Relaxed structures from a DFT study of SiHN(C(CH3)(NCH3))(CH3) adsorbed on Co/Si-terminated CoSi2(110)

They can include metastable forms and reference structures, such as a clean host or a free molecule. Learned potentials proposed many of the starting structures, and made any amorphous part.

A slab (C4Co30H10N2Si61), relaxed in rev-vdW-DF2 with the first 54 atoms held:
107
Lattice="11.3475 0 0 -3.7825 10.6985 0 0 0 25" pbc="T T F"
Co 0 0 6
Si 6.935 0.446 6
Si 9.456 1.337 6
Co 5.043 1.783 6
Si 0.63 2.229 6
Si 3.152 3.12 6
Co -1.261 3.566 6
Si 5.674 4.012 6
Si 8.195 4.904 6
Co 3.783 5.349 6
Si -0.63 5.795 6
Si 1.891 6.687 6
Co -2.522 7.132 6
Si 4.413 7.578 6
Si 6.935 8.47 6
Co 2.522 8.915 6
Si -1.891 9.361 6
Si 0.63 10.253 6
Si 1.261 0.446 7.891
Co 8.195 0.892 7.891
Si 3.783 1.337 7.891
Si 6.304 2.229 7.891
Co 1.891 2.675 7.891
Si 8.826 3.12 7.891
Si 0 4.012 7.891
Co 6.935 4.458 7.891
Si 2.522 4.904 7.891
Si 5.043 5.795 7.891
Co 0.63 6.241 7.891
Si 7.565 6.687 7.891
Si -1.261 7.578 7.891
Co 5.674 8.024 7.891
Si 1.261 8.47 7.891
Si 3.782 9.361 7.891
Co -0.63 9.807 7.891
Si 6.304 10.253 7.891
Co 0 0 9.783
Si 6.935 0.446 9.783
Si 9.456 1.337 9.783
Co 5.043 1.783 9.783
Si 0.63 2.229 9.783
Si 3.152 3.12 9.783
Co -1.261 3.566 9.783
Si 5.674 4.012 9.783
Si 8.195 4.904 9.783
Co 3.783 5.349 9.783
Si -0.63 5.795 9.783
Si 1.891 6.687 9.783
Co -2.522 7.132 9.783
Si 4.413 7.578 9.783
Si 6.935 8.47 9.783
Co 2.522 8.915 9.783
Si -1.891 9.361 9.783
Si 0.63 10.253 9.783
Co 8.207 0.897 11.632
Co 1.912 2.668 11.643
Co 0.613 6.256 11.631
Co 5.66 8.028 11.604
Co -0.614 9.818 11.633
Si 1.258 0.44 11.681
Si 3.792 1.345 11.679
Si 6.309 2.214 11.706
Si 8.838 3.121 11.711
Si 0.027 4.016 11.651
Si 2.49 4.902 11.655
Si 5.024 5.803 11.713
Si 7.558 6.685 11.708
Si -1.265 7.596 11.663
Si 1.276 8.477 11.698
Si 3.766 9.368 11.704
Si 6.323 10.242 11.682
Co 6.925 4.447 11.812
Si 6.964 0.459 13.547
Si 9.442 1.247 13.537
Co 5.018 1.737 13.536
Co -1.175 3.557 13.539
Co 3.622 5.404 13.502
Si -0.657 5.79 13.547
Co -2.49 7.202 13.51
Si 4.429 7.607 13.512
Si 6.891 8.445 13.517
Si -1.859 9.399 13.529
Si 0.623 10.227 13.538
Si 0.667 2.19 13.552
Si 3.152 3.122 13.568
Si 5.552 4.049 13.592
Si 1.772 6.735 13.572
Co 2.514 8.921 13.586
Co -3.756 10.667 13.55
Si 8.284 4.911 13.662
N 6.036 4.487 15.223
Si 9.493 2.831 15.468
C 7.46 4.661 15.489
H 4.06 4.596 15.926
H 7.276 6.796 15.948
N 8.057 3.475 16.133
C 5.067 4.934 16.224
H 5.035 6.034 16.305
C 7.759 5.894 16.354
H 8.845 6.066 16.388
H 10.102 1.989 16.548
H 6.394 2.47 16.972
H 5.28 4.518 17.221
C 7.371 2.886 17.275
H 7.409 5.752 17.39
H 7.977 2.06 17.672
H 7.211 3.617 18.086

A slab (C4Co30H10N2Si61), relaxed in rev-vdW-DF2 with the first 54 atoms held:
107
Lattice="11.3475 0 0 -3.7825 10.6985 0 0 0 25" pbc="T T F"
Co 0 0 6
Si 6.935 0.446 6
Si 9.456 1.337 6
Co 5.043 1.783 6
Si 0.63 2.229 6
Si 3.152 3.12 6
Co -1.261 3.566 6
Si 5.674 4.012 6
Si 8.195 4.904 6
Co 3.783 5.349 6
Si -0.63 5.795 6
Si 1.891 6.687 6
Co -2.522 7.132 6
Si 4.413 7.578 6
Si 6.935 8.47 6
Co 2.522 8.915 6
Si -1.891 9.361 6
Si 0.63 10.253 6
Si 1.261 0.446 7.891
Co 8.195 0.892 7.891
Si 3.783 1.337 7.891
Si 6.304 2.229 7.891
Co 1.891 2.675 7.891
Si 8.826 3.12 7.891
Si 0 4.012 7.891
Co 6.935 4.458 7.891
Si 2.522 4.904 7.891
Si 5.043 5.795 7.891
Co 0.63 6.241 7.891
Si 7.565 6.687 7.891
Si -1.261 7.578 7.891
Co 5.674 8.024 7.891
Si 1.261 8.47 7.891
Si 3.782 9.361 7.891
Co -0.63 9.807 7.891
Si 6.304 10.253 7.891
Co 0 0 9.783
Si 6.935 0.446 9.783
Si 9.456 1.337 9.783
Co 5.043 1.783 9.783
Si 0.63 2.229 9.783
Si 3.152 3.12 9.783
Co -1.261 3.566 9.783
Si 5.674 4.012 9.783
Si 8.195 4.904 9.783
Co 3.783 5.349 9.783
Si -0.63 5.795 9.783
Si 1.891 6.687 9.783
Co -2.522 7.132 9.783
Si 4.413 7.578 9.783
Si 6.935 8.47 9.783
Co 2.522 8.915 9.783
Si -1.891 9.361 9.783
Si 0.63 10.253 9.783
Co 8.199 0.887 11.624
Co 6.909 4.46 11.611
Co 0.65 6.252 11.638
Co 5.674 8.045 11.629
Si 1.253 0.43 11.699
Si 3.795 1.331 11.69
Si 6.311 2.225 11.687
Si 8.802 3.122 11.659
Si -0.008 4.019 11.691
Si 2.529 4.915 11.697
Si 5.039 5.82 11.688
Si 7.549 6.692 11.669
Si -1.266 7.568 11.656
Si 1.281 8.483 11.694
Si 3.775 9.366 11.704
Co -0.636 9.805 11.663
Si 6.317 10.262 11.694
Co 1.862 2.662 11.809
Si 3.318 3.181 13.433
Si -0.69 5.814 13.445
Co 10.009 3.606 13.498
Si 8.129 4.921 13.536
Si 1.911 6.708 13.507
Co 8.788 7.121 13.51
Si 0.669 10.261 13.493
Co -0.017 0.077 13.584
Si 7.02 0.465 13.569
Si 9.433 1.365 13.566
Co 5.099 1.779 13.559
Si 5.728 4.042 13.572
Co 3.812 5.396 13.563
Si 4.482 7.629 13.565
Si 6.923 8.505 13.564
Co 2.544 8.931 13.58
Si -1.8 9.277 13.561
Si 0.536 2.274 13.808
Si -2.641 10.452 15.403
N 1.129 2.791 15.55
H -0.462 4.117 15.81
H 1.117 4.932 15.752
C 0.592 4.032 16.119
N 2.318 0.896 16.201
C 2.134 2.218 16.243
H 4.402 0.589 16.489
H -2.849 9.512 16.555
H 2.963 4.115 16.845
H -0.424 9.899 16.844
C 3.438 0.291 16.931
H 4.075 2.739 16.983
C 3.031 3.055 17.112
H 0.628 4.002 17.218
H 3.417 0.564 17.996
H 2.777 2.937 18.178

A slab (C4Co30H10N2Si61), relaxed in rev-vdW-DF2 with the first 54 atoms held:
107
Lattice="11.3475 0 0 -3.7825 10.6985 0 0 0 25" pbc="T T F"
Co 0 0 6
Si 6.935 0.446 6
Si 9.456 1.337 6
Co 5.043 1.783 6
Si 0.63 2.229 6
Si 3.152 3.12 6
Co -1.261 3.566 6
Si 5.674 4.012 6
Si 8.195 4.904 6
Co 3.783 5.349 6
Si -0.63 5.795 6
Si 1.891 6.687 6
Co -2.522 7.132 6
Si 4.413 7.578 6
Si 6.935 8.47 6
Co 2.522 8.915 6
Si -1.891 9.361 6
Si 0.63 10.253 6
Si 1.261 0.446 7.891
Co 8.195 0.892 7.891
Si 3.783 1.337 7.891
Si 6.304 2.229 7.891
Co 1.891 2.675 7.891
Si 8.826 3.12 7.891
Si 0 4.012 7.891
Co 6.935 4.458 7.891
Si 2.522 4.904 7.891
Si 5.043 5.795 7.891
Co 0.63 6.241 7.891
Si 7.565 6.687 7.891
Si -1.261 7.578 7.891
Co 5.674 8.024 7.891
Si 1.261 8.47 7.891
Si 3.782 9.361 7.891
Co -0.63 9.807 7.891
Si 6.304 10.253 7.891
Co 0 0 9.783
Si 6.935 0.446 9.783
Si 9.456 1.337 9.783
Co 5.043 1.783 9.783
Si 0.63 2.229 9.783
Si 3.152 3.12 9.783
Co -1.261 3.566 9.783
Si 5.674 4.012 9.783
Si 8.195 4.904 9.783
Co 3.783 5.349 9.783
Si -0.63 5.795 9.783
Si 1.891 6.687 9.783
Co -2.522 7.132 9.783
Si 4.413 7.578 9.783
Si 6.935 8.47 9.783
Co 2.522 8.915 9.783
Si -1.891 9.361 9.783
Si 0.63 10.253 9.783
Co 8.187 0.88 11.64
Co 1.922 2.681 11.647
Co 0.598 6.241 11.607
Co 5.684 8.041 11.583
Co -0.602 9.818 11.65
Si 1.269 0.449 11.681
Si 3.787 1.348 11.671
Si 6.303 2.213 11.703
Si 8.815 3.109 11.703
Si 0.014 4.003 11.665
Si 2.483 4.919 11.665
Si 5.022 5.83 11.712
Si 7.56 6.681 11.705
Si -1.264 7.591 11.668
Si 1.273 8.445 11.692
Si 3.774 9.343 11.698
Si 6.329 10.255 11.683
Co 6.903 4.448 11.82
Si 9.422 1.231 13.534
Co 5.002 1.756 13.517
Co -1.211 3.53 13.541
Co 3.579 5.565 13.509
Co -2.495 7.19 13.502
Si 6.918 8.465 13.524
Si -1.863 9.396 13.529
Si 0.705 10.194 13.541
Si 6.918 0.38 13.551
Si 0.672 2.214 13.553
Si 3.135 3.219 13.571
Si 5.489 4.099 13.596
Si -0.675 5.77 13.563
Si 4.585 7.67 13.559
Co 2.551 8.759 13.578
Co -3.748 10.691 13.551
Si 8.26 4.901 13.667
Si 1.575 6.661 13.668
N 5.993 4.521 15.225
Si 9.443 2.825 15.474
C 7.421 4.666 15.486
H 4.023 4.656 15.945
H 7.285 6.804 15.944
N 7.999 3.467 16.125
C 5.037 4.98 16.235
H 5.018 6.081 16.318
C 7.744 5.892 16.354
H 8.833 6.039 16.396
H 10.039 1.983 16.561
H 6.318 2.479 16.946
H 5.252 4.559 17.229
C 7.297 2.879 17.259
H 7.383 5.76 17.387
H 7.89 2.043 17.655
H 7.142 3.607 18.074

A slab (C4Co30H10N2Si61), relaxed in rev-vdW-DF2 with the first 54 atoms held:
107
Lattice="11.3475 0 0 -3.7825 10.6985 0 0 0 25" pbc="T T F"
Co 0 0 6
Si 6.935 0.446 6
Si 9.456 1.337 6
Co 5.043 1.783 6
Si 0.63 2.229 6
Si 3.152 3.12 6
Co -1.261 3.566 6
Si 5.674 4.012 6
Si 8.195 4.904 6
Co 3.783 5.349 6
Si -0.63 5.795 6
Si 1.891 6.687 6
Co -2.522 7.132 6
Si 4.413 7.578 6
Si 6.935 8.47 6
Co 2.522 8.915 6
Si -1.891 9.361 6
Si 0.63 10.253 6
Si 1.261 0.446 7.891
Co 8.195 0.892 7.891
Si 3.783 1.337 7.891
Si 6.304 2.229 7.891
Co 1.891 2.675 7.891
Si 8.826 3.12 7.891
Si 0 4.012 7.891
Co 6.935 4.458 7.891
Si 2.522 4.904 7.891
Si 5.043 5.795 7.891
Co 0.63 6.241 7.891
Si 7.565 6.687 7.891
Si -1.261 7.578 7.891
Co 5.674 8.024 7.891
Si 1.261 8.47 7.891
Si 3.782 9.361 7.891
Co -0.63 9.807 7.891
Si 6.304 10.253 7.891
Co 0 0 9.783
Si 6.935 0.446 9.783
Si 9.456 1.337 9.783
Co 5.043 1.783 9.783
Si 0.63 2.229 9.783
Si 3.152 3.12 9.783
Co -1.261 3.566 9.783
Si 5.674 4.012 9.783
Si 8.195 4.904 9.783
Co 3.783 5.349 9.783
Si -0.63 5.795 9.783
Si 1.891 6.687 9.783
Co -2.522 7.132 9.783
Si 4.413 7.578 9.783
Si 6.935 8.47 9.783
Co 2.522 8.915 9.783
Si -1.891 9.361 9.783
Si 0.63 10.253 9.783
Co 1.891 2.695 11.619
Co 6.929 4.472 11.616
Co 0.661 6.229 11.601
Co -0.631 9.811 11.604
Si 1.273 0.464 11.683
Co 8.188 0.896 11.707
Si 3.779 1.349 11.676
Si 6.284 2.239 11.674
Si 8.832 3.142 11.696
Si -0.009 4.019 11.69
Si 2.581 4.882 11.725
Si 5.012 5.777 11.74
Si 7.591 6.678 11.701
Si -1.229 7.576 11.684
Si 1.263 8.47 11.673
Si 3.758 9.379 11.669
Si 6.313 10.264 11.69
Co 5.631 8.001 11.828
Si 7.128 8.554 13.409
Si 6.819 0.402 13.498
Si 9.552 1.379 13.483
Co 5.008 1.805 13.543
Si 5.727 3.965 13.495
Si 8.181 4.892 13.527
Si 1.822 6.586 13.478
Co -2.438 7.127 13.543
Co 0.058 0.042 13.554
Si 0.694 2.291 13.583
Si 3.068 3.103 13.561
Co -1.248 3.605 13.566
Si -0.518 5.818 13.594
Si 4.279 7.615 13.627
Co 2.458 8.899 13.605
Si -1.781 9.39 13.601
Si 0.556 10.283 13.563
Co 3.785 5.305 13.776
N 4.588 6.573 15.155
H 6.645 7.071 15.256
Si 1.79 8.095 15.487
C 3.538 5.917 15.845
C 5.883 6.567 15.862
H 6.254 5.553 16.062
H 4.767 4.183 16.279
N 2.458 6.673 16.331
H 0.696 8.47 16.437
H 1.047 5.095 16.575
C 3.936 4.742 16.72
H 3.1 4.041 16.821
H 5.761 7.117 16.811
C 1.483 5.934 17.149
H 0.667 6.611 17.424
H 4.23 5.082 17.731
H 1.94 5.549 18.07

A slab (C4Co30H10N2Si61), relaxed in rev-vdW-DF2 with the first 54 atoms held:
107
Lattice="11.3475 0 0 -3.7825 10.6985 0 0 0 25" pbc="T T F"
Co 0 0 6
Si 6.935 0.446 6
Si 9.456 1.337 6
Co 5.043 1.783 6
Si 0.63 2.229 6
Si 3.152 3.12 6
Co -1.261 3.566 6
Si 5.674 4.012 6
Si 8.195 4.904 6
Co 3.783 5.349 6
Si -0.63 5.795 6
Si 1.891 6.687 6
Co -2.522 7.132 6
Si 4.413 7.578 6
Si 6.935 8.47 6
Co 2.522 8.915 6
Si -1.891 9.361 6
Si 0.63 10.253 6
Si 1.261 0.446 7.891
Co 8.195 0.892 7.891
Si 3.783 1.337 7.891
Si 6.304 2.229 7.891
Co 1.891 2.675 7.891
Si 8.826 3.12 7.891
Si 0 4.012 7.891
Co 6.935 4.458 7.891
Si 2.522 4.904 7.891
Si 5.043 5.795 7.891
Co 0.63 6.241 7.891
Si 7.565 6.687 7.891
Si -1.261 7.578 7.891
Co 5.674 8.024 7.891
Si 1.261 8.47 7.891
Si 3.782 9.361 7.891
Co -0.63 9.807 7.891
Si 6.304 10.253 7.891
Co 0 0 9.783
Si 6.935 0.446 9.783
Si 9.456 1.337 9.783
Co 5.043 1.783 9.783
Si 0.63 2.229 9.783
Si 3.152 3.12 9.783
Co -1.261 3.566 9.783
Si 5.674 4.012 9.783
Si 8.195 4.904 9.783
Co 3.783 5.349 9.783
Si -0.63 5.795 9.783
Si 1.891 6.687 9.783
Co -2.522 7.132 9.783
Si 4.413 7.578 9.783
Si 6.935 8.47 9.783
Co 2.522 8.915 9.783
Si -1.891 9.361 9.783
Si 0.63 10.253 9.783
Co 8.172 0.865 11.598
Co 1.936 2.67 11.609
Si 2.476 4.91 11.624
Co 0.583 6.238 11.631
Si 1.25 0.475 11.692
Si 3.836 1.365 11.727
Si 6.311 2.219 11.68
Si 8.844 3.084 11.718
Si 0.028 3.984 11.676
Si 5.039 5.805 11.69
Si 7.58 6.672 11.718
Si -1.257 7.617 11.655
Co 5.701 8.037 11.67
Si 1.239 8.472 11.678
Si 3.76 9.336 11.67
Co -0.635 9.849 11.658
Si 6.311 10.278 11.692
Co 6.948 4.439 11.794
Si 4.33 7.59 13.445
Si 6.981 0.395 13.509
Co -1.086 3.34 13.538
Co 3.592 5.407 13.456
Co -2.444 7.184 13.499
Si 7.019 8.564 13.51
Co 2.462 8.919 13.547
Co -0.03 0.169 13.575
Si 9.289 1.244 13.565
Co 5.136 1.858 13.635
Si 3.194 3.131 13.585
Si 5.551 4.173 13.603
Si 8.378 4.828 13.604
Si -0.62 5.677 13.581
Si 1.737 6.735 13.588
Si -1.928 9.452 13.557
Si 0.62 10.313 13.563
Si 0.935 2.271 13.656
N 6.144 4.878 15.103
Si 6.481 1.947 15.405
C 7.522 4.556 15.426
H 4.206 5.156 15.871
N 7.578 3.191 15.953
H 7.949 6.586 16.004
H 9.682 2.983 16.117
C 5.253 5.186 16.221
C 8.142 5.572 16.389
H 6.565 0.955 16.529
H 9.23 5.448 16.473
H 5.438 6.2 16.613
C 8.762 2.824 16.721
H 8.726 1.757 16.979
H 5.357 4.457 17.046
H 7.702 5.491 17.397
H 8.85 3.411 17.648
